Computed values

Compound; System; Functional; Remark; Result
aqueous cleavage of the Si-O bond of SiF3-OB(OH)3⁻ (a cluster model of borosilicate glass) by water (helped by H3PO4); 3 further explicit waters, etchant at 1 mol/L, associative path; r2SCAN-D4/SMD//B3LYP-D4; "this method missed its lab check; the change with temperature is unreliable"; "log10 of the Eyring rate constant per bond (s⁻¹) at 80 °C and 1 M etchant 8.9; log10 of the Eyring rate constant per bond (s⁻¹) at 160 °C and 1 M etchant 7.4"
aqueous Si-O scission with the H3PO4/H3O⁺ pair as the etchant (Si(OSiH3)2F-OSiH3 cluster for SiO2); 3 further explicit waters, etchant at 1 mol/L, its parts already together, associative path; PBE0-D3(BJ)/SMD//B3LYP-D4; "this method missed its lab check; the change with temperature is unreliable"; "log10 k (Eyring, per bond, k in s⁻¹, 80 °C, 1 M preassociated etchant) 2.0; log10 k (Eyring, per bond, k in s⁻¹, 160 °C, 1 M preassociated etchant) 2.0"
aqueous oxidation of the Si-Si bond of SiH(GeH3)2-SiH3 (a cluster model of SiGe) by peracetic acid; 3 further explicit waters, etchant at 1 mol/L, one-step oxidation; ωB97M-V/C-PCM//B3LYP-D4; "this method missed its lab check; the change with temperature is unreliable"; log10 of the Eyring rate constant per bond (s⁻¹) at 80 °C and 1 M etchant -7.5
Si–N bond cleavage by aqueous HF2⁻ in the silicon nitride cluster model Si(NH2)3-NHSi(NH2)3; 3 further explicit waters, etchant at 1 mol/L, associative path; PBE0-D3(BJ)/SMD//B3LYP-D4; "this method missed its lab check; the change with temperature is unreliable; probably overstates the barrier, as another protonated group would leave first; ωB97M-V's Si-N barriers are far below those from measured etch rates"; log10 of the Eyring rate constant per bond (s⁻¹) at 80 °C and 1 M etchant 5.2